Simulation summary

[hybrid DFT (HSE06)] Sr2Ca4GeO8 (space group I4/mmm) (remark: doubtful: it includes the strain energy of another functional's geometry): mixing enthalpy with respect to Fm-3m Ca6GeO8 and Fm-3m Sr6GeO8 = 35.40 meV/atom
[AM05] Sr3Ca3GeO8 (space group C2/m) (remark: doubtful: it includes the strain energy of another functional's geometry): mixing enthalpy with respect to Fm-3m Ca6GeO8 and Fm-3m Sr6GeO8 = 29.73 meV/atom